Calculations on the reaction H2O* + F* → HF* + OH* on Mo(321) precovered with 10.8 F per nm² (1.11 nm² cell) with r²SCAN+rVV10//rev-vdW-DF2 (remark: the same calculation in rev-vdW-DF2 missed its lab check on clean surfaces' barriers) yield an activation energy E_a (reference: reactants adsorbed separately) of 0.39 eV and a reverse barrier referenced to the products adsorbed separately of 0.40 eV.
With ωB97X-D3(BJ), we obtain for the transition state of the gas-phase ligand exchange MoO2I2 + Al(N(CH3)2)3 → MoO2(N(CH3)2)I + Al(N(CH3)2)2I (singlet path, step 2 of 2) an imaginary frequency ν‡ (absolute value) of 53 cm⁻¹ and a Hirshfeld charge of the first reactant fragment of -0.02 e.
With HSE06 ΔSCF on r²SCAN geometries, we obtain for the Nb_Mo-V_S associate in 2H-MoS2 (2H polytype, at the measured lattice, charge -1, atom: S with 2 Mo at 2.37 Å and 1 Nb at 2.41 Å, 2.4 Å from the defect) (remark: such values missed their lab check, which had only other elements) a binding-energy shift of the S 2p photoemission peak from its position in the defect-free material of -0.73 eV.
With r2SCAN, we obtain for an In atom (neighbours O at 2.05, 2.11, 2.18, 2.20, 2.26 and 2.58 Å; nearest metal Ga at 3.11 Å; 2.55 Å from the defect) at interstitial H (charge +1; as a hydroxyl; nearest metals In at 2.5 Å, In at 2.6 Å, Ga at 2.6 Å, In at 3.0 Å and In at 3.3 Å) in amorphous indium gallium oxide with an atomic In:Ga ratio of 2:1 (remark: not checked against measurements; a learned potential made the glass; without the cell's charged background, about 0.2 eV higher per unit of positive charge; with the core hole its sign may differ) an In 1s binding energy shift in the initial-state approximation, relative to the In mean in the pristine film of 0.27 eV and a change in the atom's initial-state In 1s binding energy on introducing the defect of 0.35 eV.
With PBEsol, we obtain for the band of the Hf-O stretch of O bonded to Hf and two In (one mode per cell) at the reacting site after the step HfCl4 → HfCl3* + Cl* on bare bixbyite In2O3(111) (1.8 nm² surface cell) (remark: the product may have lower forms) a mean length of the bonds involved in the stretch of 1.991 angstrom.
With optB88-vdW//rev-vdW-DF2, we obtain for CH2OH(ads) on F-precovered Ru(0001) with an F areal density of 11.8 × 10^14 cm⁻² (supercell area of 1.02 nm²) (remark: the same calculation in rev-vdW-DF2 missed its lab check on clean surfaces; the layer rearranges into a higher form than its reference, and a lower one may exist) a formation energy (gas-phase references: CH4, H2O, H2) of 1.11 eV and a weakening of adsorption relative to the clean surface (positive if weaker) of 0.28 eV.
With B3LYP-D4/C-PCM, we obtain for the first transition state in the aqueous cleavage of the Si-O bond of Si(OH)3-OSi(OH)3 (a cluster model of SiO2) by H3PO4 (2 further explicit waters, etchant at 1 mol/L, associative path; at this point: Si-O forms) a Si–O distance to the leaving group of 1.640 angstrom, an imaginary frequency (absolute value) of 115 cm⁻¹, a d(Si–O) of the forming bond of 2.227 angstrom and an angle between the forming bond and the leaving-group bond of 82 °.
With PBEsol, we obtain for the band of the O-H stretch of weakly hydrogen-bonded OH bonded to Hf and two La (one mode per cell) at the reacting site before the step O-H* + O-HfCl3* → (O)2HfCl2* + HCl (earlier: HfCl4 binds at O-H and loses Cl as HCl) on hydroxylated hexagonal La2O3(0001), with 10.0 OH per nm² (1.2 nm² cell) (remark: not checked against measurements; one of several forms of this termination) an infrared intensity I_⊥ (per cell, field perpendicular to the surface plane) of 18 km/mol.
Calculations on PbTiO3 with the perovskite structure ((110) epilayer with 0% biaxial strain, sp. gr. P1) with r²SCAN+rVV10 (remark: not checked against measurements) yield a normalized projection of the VBM onto O atoms of 0.66, a normalized projection of the VBM onto Pb atoms of 0.33 and a proportion of the conduction band edge derived from titanium states of 0.97.
Calculations on the Cd_Ti defect in tetragonal SrTiO3 (μ_tot(q = +1) = 1 μB, μ_tot(q = 0) = 0 μB, q = 0 in a metastable atomic configuration) with DD-r²SCAN (remark: depends on the cell's size; may include a distortion of the host itself; from an extrapolated curve; such values missed their lab check) yield a ΔE_rel at q = +1, initial geometry q = 0 of 1.32 eV and a Huang-Rhys parameter for charge state +1, from the relaxed geometry of charge state 0 of 36.
Calculations on the gas-phase ligand exchange Pt(CH3)3Cp + SiH3N(CH3)2 → Pt(N(CH3)2)(CH3)2Cp + SiH3CH3 with ωB97M-V//ωB97X-D3(BJ) yield an Eckart tunnelling factor κ at 100 °C for the highest TS of 1, an Eckart tunnelling factor κ at 200 °C for the highest TS of 1, an Eckart tunnelling factor κ at 300 °C for the highest TS of 1 and an Eckart tunnelling factor κ at 400 °C for the highest TS of 1.
With r2SCAN, we obtain for an O atom (bonded to 3 Ga; 2.77 Å from the defect) (the higher in coupling of 2 such) at an O vacancy with one H 2.9 Å away (charge -1; as H on metal; the missing O was bonded to 4 Ga; the metals nearest to the vacant site are Ga at 1.4 Å, Ga at 1.5 Å, Ga at 2.4 Å, Ga at 3.5 Å and Ga at 3.8 Å) in amorphous indium gallium oxide with an atomic In:Ga ratio of 1:5 (remark: such values missed their lab check; a learned potential made the glass; metals trap two of the electrons, and in HSE06 such forms are almost never as stable as charge +1) a ¹⁷O NMR quadrupolar coupling parameter C_Q of 6.62 MHz and a quadrupolar asymmetry parameter η_Q of 0.43.